{"compound": "fully oxygen-covered TiN(111), with the O adatoms extending the N sublattice and a third of them carrying H", "system": "surface O atom (bonded to 3 Ti, and to Al of the adsorbate; level with the adsorbate-free surface's top heavy atom) beside intact adsorbed AlMe3, coverage 1.08 per nm²", "method": "r2SCAN+rVV10", "remark": "an idealized termination", "O–Ti bond length [Å]": 2.07, "distance from surface O to the bonded Al atom of the adsorbate [Å]": 1.91}